Computed values

We ran r²SCAN on rhombohedral Gd2C (R-3m, #166) (-3% uniaxial deformation along [0001], cell otherwise fixed) and found that its density of states within about 0.2 eV of the Fermi level is 0.509 states/eV per atom, its mean Fermi velocity is 3.293 10⁵ m/s, its spin polarisation near the Fermi level is 11.46 %, its largest spin moment on one atom is 7.197 μB, its energy relative to the unstrained cell is 4.756 meV/atom and its uniaxial stress, positive in tension is -1.651 GPa.
In experiments on NbB2 (P6/mmm), the Young's modulus is 630 GPa. When hexagonal NbB2 is calculated with rev-vdW-DF2, the density of states within about 0.2 eV of the Fermi level is 0.345 states/eV per atom, the mean Fermi velocity is 8.236 10⁵ m/s, the shear modulus (Hill average) is 199.8 GPa, the Young's modulus (Hill average) is 486.4 GPa, the elastic constant C11 is 579.7 GPa and the elastic constant C12 is 118.5 GPa.
We ran r2SCAN+SOC on In3As2Sb (Immm) and found that its density of states within about 0.2 eV of the Fermi level is 0.515 states/eV per atom.
We ran SCAN+rVV10 on NbW4Mo5 (P4/mmm) (+2% uniaxial strain along [001], other dimensions held) and found that its density of states within about 0.2 eV of the Fermi level is 0.574 states/eV per atom.
We ran r²SCAN on Ni4CuIn (F-43m) and found that its density of states within about 0.2 eV of the Fermi level is 0.909 states/eV per atom, its shear modulus (Hill average) is 57.86 GPa, its Young's modulus (Hill average) is 156.5 GPa, its elastic constant C11 is 242.8 GPa, its elastic constant C12 is 143.2 GPa and its elastic constant C44 is 63.95 GPa.
We ran r2SCAN-L on YGe3 (Cmcm) (at 8 GPa) and found that its density of states within about 0.2 eV of the Fermi level is 0.283 states/eV per atom.
When hexagonal SnCuU (P63/mmc, #194) is calculated with r²SCAN, the density of states within about 0.2 eV of the Fermi level is 0.808 states/eV per atom, the spin polarisation near the Fermi level is 34.65 % and the largest spin moment on one atom is 2.504 μB.
When BaRu2Ga5 (Immm) is calculated with GGA-PBEsol, the density of states within about 0.2 eV of the Fermi level is 0.605 states/eV per atom.
We ran HSE06 on Pt4GeSe5 (R-3m) (remark: doubtful) and found that its density of states within about 0.2 eV of the Fermi level is 0.407 states/eV per atom.
When orthorhombic InAu4 (Imma, #74) (using the Pt4In cell parameters) is calculated with TASK (remark: doubtful), the density of states within about 0.2 eV of the Fermi level is 0.268 states/eV per atom.
We ran GGA-PBEsol on MgLaPt2Al2 (P-3m1) and found that its density of states within about 0.2 eV of the Fermi level is 0.612 states/eV per atom.
When orthorhombic CoRu3 (Imm2, #44) is calculated with GGA-PBEsol, the density of states within about 0.2 eV of the Fermi level is 1.059 states/eV per atom, the mean Fermi velocity is 3.889 10⁵ m/s, the spin polarisation near the Fermi level is 5.76 %, the shear modulus (Hill average) is 171.7 GPa, the Young's modulus (Hill average) is 437.0 GPa and the largest spin moment on one atom is 0.529 μB.